Computed values

Formula	Space group	Functional	Result
Sr₂Pt₃Au₄	Fmmm	r2SCAN	mean Bader effective charge Q_B of Sr 1.43 e; mean Bader effective charge Q_B of Pt -0.44 e; mean Bader effective charge Q_B of Au -0.38 e
NaNiAlF6	P42nm	r²SCAN+U	mean Bader effective charge Q_B of Na 0.90 e; mean Bader effective charge Q_B of Ni 1.53 e; mean Bader effective charge Q_B of Al 2.64 e; mean Bader effective charge Q_B of F -0.84 e
Na₆Ge₂S₇	C2/c	r2SCAN	mean Bader effective charge Q_B of Na 0.87 e; mean Bader effective charge Q_B of Ge 1.43 e; mean Bader effective charge Q_B of S -1.15 e
Gd(OH)₂Cl	P2₁/m	r2SCAN	mean Bader effective charge Q_B of Gd 2.23 e; mean Bader effective charge Q_B of O -1.31 e; mean Bader effective charge Q_B of H 0.58 e; mean Bader effective charge Q_B of Cl -0.77 e
Sr₂Pt₃AgGe₄	P-4m2	r2SCAN	mean Bader effective charge Q_B of Sr 1.42 e; mean Bader effective charge Q_B of Pt -1.13 e; mean Bader effective charge Q_B of Ag -0.23 e; mean Bader effective charge Q_B of Ge 0.19 e
Pd₇AuTe₂	I4/mmm	r2SCAN	mean Bader effective charge Q_B of Pd -0.07 e; mean Bader effective charge Q_B of Au -0.19 e; mean Bader effective charge Q_B of Te 0.33 e
Ba₈Bi₄O₁₇	P1	r2SCAN	mean Bader effective charge Q_B of Ba 1.58 e; mean Bader effective charge Q_B of Bi 2.34 e; mean Bader effective charge Q_B of O -1.29 e
K₂ZnBr₄ (dipotassium tetrabromozincate)	P2₁	r²SCAN+rVV10	mean Bader effective charge Q_B of K 0.86 e; mean Bader effective charge Q_B of Zn 1.00 e; mean Bader effective charge Q_B of Br -0.68 e
KMnSbI₆	P312	r²SCAN+U+rVV10	mean Bader effective charge Q_B of K 0.83 e; mean Bader effective charge Q_B of Mn 1.23 e; mean Bader effective charge Q_B of Sb 1.09 e; mean Bader effective charge Q_B of I -0.52 e
Pt3GaO8	R-3m	r²SCAN+rVV10	mean Bader effective charge Q_B of Pt 1.68 e; mean Bader effective charge Q_B of Ga 1.95 e; mean Bader effective charge Q_B of O -0.87 e
C₁₅H₁₀BF₂N₃O₂	P-1	r²SCAN+rVV10	mean Bader effective charge Q_B of C 0.12 e; mean Bader effective charge Q_B of H 0.11 e; mean Bader effective charge Q_B of B 2.43 e; mean Bader effective charge Q_B of O -0.49 e; mean Bader effective charge Q_B of N -0.90 e; mean Bader effective charge Q_B of F -0.86 e
MgAgZn	Immm	r2SCAN	mean Bader effective charge Q_B of Mg 1.56 e; mean Bader effective charge Q_B of Ag -1.09 e; mean Bader effective charge Q_B of Zn -0.47 e
VMoPt₆	C2/m	r2SCAN	mean Bader effective charge Q_B of V 1.40 e; mean Bader effective charge Q_B of Mo 1.29 e; mean Bader effective charge Q_B of Pt -0.45 e
CsCd4As3	P4/mmm	r²SCAN+rVV10	mean Bader effective charge Q_B of Cs 0.77 e; mean Bader effective charge Q_B of Cd 0.50 e; mean Bader effective charge Q_B of As -0.92 e
Cu₄HgF₁₂	Immm	r2SCAN	mean Bader effective charge Q_B of Cu 1.64 e; mean Bader effective charge Q_B of Hg 1.36 e; mean Bader effective charge Q_B of F -0.66 e
GaSiTe₄	I-4	r²SCAN+rVV10	mean Bader effective charge Q_B of Ga 0.63 e; mean Bader effective charge Q_B of Si 0.81 e; mean Bader effective charge Q_B of Te -0.36 e